tetragonal BaNi2As4 [I4/mmm, tetragonal] by r²SCAN -> computed band gap 0.0 eV
monoclinic Al2TiBr8 [C2/c, monoclinic] by r2SCAN+U+rVV10 -> bulk over shear modulus 1.75, longitudinal sound speed 2.42 km/s, transverse sound speed 1.38 km/s, mean sound speed 1.53 km/s, Debye temperature 146 K, minimum lattice thermal conductivity 0.29 W/(m K)
CaY2Al [P4/mmm] by r²SCAN -> width of hyperbolic range 0.00 eV, mean interband ε2 from 800 to 2500 nm 30
monoclinic Hg3PuS2Cl6 [C2/m, monoclinic] by HSE -> computed band gap 2.1 eV
rhombohedral Mg4Zn2Al [R-3m, rhombohedral] by r²SCAN -> mean Bader charge (Mg) 1.45 e, mean Bader charge (Zn) -2.25 e, mean Bader charge (Al) -1.30 e
SrLaMnO4 [I4mm] by HSE -> computed gap of one spin 4.22 eV
monoclinic TlNpCl5 [C2/c, monoclinic] by r2SCAN+rVV10 shifted to the HSE06 gap -> refractive index at long wavelengths 1.89, electronic permittivity 3.55, refractive index at 589 nm 1.93, birefringence at long wavelengths 0.086, birefringence at 589 nm 0.099, Abbe number 26
tetragonal BaSr2Ag3 [P4/mmm, tetragonal] by r²SCAN -> states at the Fermi level per eV per atom of its element (Ba 5d) 1.22, states at the Fermi level per eV per atom of its element (Sr 4d) 1.00, states at the Fermi level per eV per atom of its element (Ag 4d) 0.032
monoclinic C6H16N2O6 [P21, monoclinic] by r2SCAN+rVV10 -> bulk over shear modulus 2.82, longitudinal sound speed 4.70 km/s, transverse sound speed 2.31 km/s, mean sound speed 2.59 km/s, Debye temperature 386 K, minimum lattice thermal conductivity 1.3 W/(m K)
triclinic C3H11N6O3PS2 [P-1, triclinic] by r2SCAN+rVV10 -> elastic constant (C11) 31.3 GPa, elastic constant (C12) 9.6 GPa, elastic constant (C13) 17.4 GPa, elastic constant (C22) 39.2 GPa, elastic constant (C23) 13.1 GPa, elastic constant (C33) 31.9 GPa
monoclinic C14H12N2O4S [P21, monoclinic] by r2SCAN+rVV10 -> electron density of states mass 8.4 m_e, effective density of conduction states at 300 K 6.1e+20 per cm³, distance to the next conduction band 0.10 eV, hole mass 10 m_e, hole density of states mass 7.8 m_e, effective density of valence states at 300 K 5.5e+20 per cm³
orthorhombic CsNiPuS3 [Cmcm, orthorhombic] by r2SCAN+rVV10 -> magnetic moment 0.5 μB/atom
tetragonal PdPt2Au9 [P4/mmm, tetragonal] by r²SCAN -> computed band gap 0.0 eV
B2 PdCu [Pm-3m] by r²SCAN -> electrons per atom (filled shells, Pd 4d) 9.5, band centre from the Fermi level (filled shells, Pd 4d) -2.37 eV, electrons per atom (filled shells, Cu 3d) 9.8, band centre from the Fermi level (filled shells, Cu 3d) -1.94 eV
cubic Ni2TiSn [Fm-3m, cubic] by r²SCAN -> states at the Fermi level 0.58 per eV per atom
FeSeCl7 [P1] by r2SCAN+U+rVV10 -> hole mass (at 7° from a) 4.3 m_e, hole mass (at 10° from [01−1]) 13 m_e, hole mass (at 22° from [011]) 20 m_e